Calculated properties

Calculations on Cl4 Fe1 Na3 O1 (P21/m, No. 11) with r²SCAN+U yield an energy of formation of -1.80 eV/atom.
With HSEsol, we obtain for AlSiCN (P3m1) an energy of formation of -0.92 eV/atom.
Calculations on Cr1 Ge1 O4 (Cm, No. 8) with r²SCAN+U yield an energy of formation of -1.97 eV/atom.
Calculations on Ni-diopside (CaNiSi2O6) with r²SCAN yield an energy of formation of -2.79 eV/atom.
With HSEsol, we obtain for Cu2 Lu1 S4 Sc1 (P3m1, No. 156) an energy of formation of -1.55 eV/atom.
Calculations on Co2 Cs2 Pt1 Se4 (Fmmm, No. 69) with r²SCAN+rVV10 yield an energy of formation of -0.71 eV/atom.
Calculations on Cr1 H1 O4 V1 (Pm, No. 6) with r²SCAN yield an energy of formation of -2.21 eV/atom.
With optB86b-vdW, we obtain for I4 S1 Sb4 Se3 (Pm, No. 6) an energy of formation of -0.33 eV/atom.
With GGA-PBE, we obtain for ZrTa6Nb2S (P4/nmm) (no spin) an energy of formation of -0.28 eV/atom.
Calculations on Mn2 O9 V2 (C2/m, No. 12) with r²SCAN yield an energy of formation of -2.13 eV/atom.
With r²SCAN+rVV10, we obtain for N2 O2 Th1 W1 (I41, No. 80) an energy of formation of -2.19 eV/atom.
With r²SCAN+U, we obtain for Fe3 Ni1 O6 (Cm, No. 8) an energy of formation of -1.43 eV/atom.
With r²SCAN, we obtain for LiMn2SbO6 (R3) an energy of formation of -1.93 eV/atom.
With r²SCAN, we obtain for Lu1 N3 U2 (I4/mmm, No. 139) an energy of formation of -1.68 eV/atom.
With r²SCAN, we obtain for Co2 H6 Sr1 (Fd-3m, No. 227) an energy of formation of -0.28 eV/atom.
With r²SCAN+U, we obtain for Na2LiNi3O6 (P-1) an energy of formation of -1.39 eV/atom.
With GGA-PBEsol, we obtain for As2 Fe2 Rb1 (I4/mmm, No. 139) an energy of formation of -0.29 eV/atom.
Calculations on Lu1 N3 W1 (P212121, No. 19) with r²SCAN+rVV10 yield an energy of formation of -1.23 eV/atom.
With r²SCAN, we obtain for In7 Mg1 Zr2 (P4/mmm, No. 123) an energy of formation of -0.25 eV/atom.
With r²SCAN, we obtain for F2 O1 Pd2 (C2/c, No. 15) an energy of formation of -0.79 eV/atom.
Calculations on Al4 Mg1 Y1 (P63mc, No. 186) with r²SCAN yield an energy of formation of -0.28 eV/atom.
With GGA-PBE, we obtain for O6 Tm3 Y1 (R3, No. 146) an energy of formation of -3.58 eV/atom.
Calculations on Br1 Cl1 Mn1 (Pmn21, No. 31) with HSE yield an energy of formation of -1.43 eV/atom.
Calculations on Li1 Pt1 (P-6m2, No. 187) with r²SCAN yield an energy of formation of -0.64 eV/atom.